{"compound": "NaCl-type cerium phosphide", "method": "r2SCAN+rVV10", "magnetic moment [μB/atom]": 0.44}
{"compound": "NiIn2S4", "space_group": "Imma", "method": "r²SCAN", "magnetic moment [μB/atom]": 0.00}
{"compound": "IrY₃O₇", "space_group": "Cmcm, #63", "method": "r²SCAN", "magnetic moment [μB/atom]": 0.00}
{"compound": "ZrFeF₆", "space_group": "Immm, #71", "method": "r2SCAN+U", "magnetic moment [μB/atom]": 0.00}
{"compound": "AlMoO4", "space_group": "Cmmm", "method": "r2SCAN+U", "magnetic moment [μB/atom]": 0.00}
{"compound": "IrAuF₆", "space_group": "P1̄, #2", "method": "r²SCAN", "magnetic moment [μB/atom]": 0.25}
{"compound": "MnO(SeO4)", "space_group": "C2/c", "method": "r2SCAN+U", "magnetic moment [μB/atom]": 0.00}
{"compound": "Pd₂NiAgO₆", "space_group": "C2/m, #12", "method": "r2SCAN+U", "magnetic moment [μB/atom]": 0.10}